DFT results

formula & symmetry & functional & result \\
\hline
PdPt$_9$Ga$_2$ & P4/mmm & r²SCAN & gallium 4p occupation number per atom 2.1; barycentre of the filled part of the Ga 4p band referenced to the Fermi energy -5.10 eV \\
YPtIn & P$\bar{6}$2m & r²SCAN & incompressibility 110 GPa \\